Calculated properties

Task: estimate the CHGNet 0.3.0 (machine-learned potential) result for CoPd3 (space group P4/mmm) (+2% biaxial strain in the (001) plane, other dimensions held).
Answer: strain energy per atom 10.58 meV/atom and half-trace of the in-plane stress tensor (compression negative) 5.602 GPa